Computed values

4H-SiC, Pt_Si center, 4H polytype, charge +1, spin 1/2, on the hexagonal site of Si, about Cs symmetry, nucleus: Si with 4 C at 1.86 to 1.88 Å, 3.15 Å from the atom with the most spin | hybrid DFT (HSE06) (remark: the isotropic part lacks core polarization) | weakest principal silicon-29 hyperfine coupling: 11.3 MHz | ²⁹Si principal hyperfine coupling constant (intermediate in magnitude): 13.5 MHz | largest-magnitude principal value of the ²⁹Si hyperfine tensor: 13.9 MHz
hafnon (HfSiO4), F_O-N_O complex, charge +1, spin 1/2, about Cs symmetry, nucleus: Si with 3 O at 1.62 to 1.63 Å and 1 N at 1.74 Å, 1.74 Å from the atom with the most spin | hybrid DFT (HSE06) (remark: the isotropic part lacks core polarization) | weakest principal silicon-29 hyperfine coupling: 32.4 MHz | ²⁹Si principal hyperfine coupling constant (intermediate in magnitude): 33.5 MHz | largest-magnitude principal value of the ²⁹Si hyperfine tensor: 36.0 MHz
beta-Si3N4 (P6_3/m), Si_N-Si_N complex, charge -1, spin 1/2, on the N site with 3 Si at a mean 1.73 Å and the N site with 3 Si at a mean 1.73 Å, about C1 symmetry, nucleus: Si with 4 N at 1.73 to 1.74 Å, 5.29 Å from the atom with the most spin | hybrid DFT (HSE06) (remark: this charge is never the stable one; the isotropic part lacks core polarization) | weakest principal silicon-29 hyperfine coupling: -30.2 MHz | ²⁹Si principal hyperfine coupling constant (intermediate in magnitude): -30.3 MHz | largest-magnitude principal value of the ²⁹Si hyperfine tensor: -35.4 MHz